First-principles data

According to TPSS, cubic aluminum phosphide (+1.5% biaxial strain parallel to (001)) has a mean atomic volume of 21.0 A^3/atom.
At the BLYP level, ScInGaN3 (P3m1, #156) shows a mean atomic volume of 12.1 A^3/atom.